bcc Ta, compare: structure
functional: RPBE against the same structure relaxed again
relative energy ΔE<sub>RPBE</sub> with respect to the trial's reported lower-energy structure: 9 meV per atom

Ti3AlN in Pm-3m, compare: structure
functional: RPBE against the same structure relaxed again
relative energy ΔE<sub>RPBE</sub> with respect to the trial's reported lower-energy structure: 40 meV per atom

calcite-type LuBO<sub>3</sub>, compare: structure
functional: RPBE against the same structure relaxed again
relative energy ΔE<sub>RPBE</sub> with respect to the trial's reported lower-energy structure: -22 meV per atom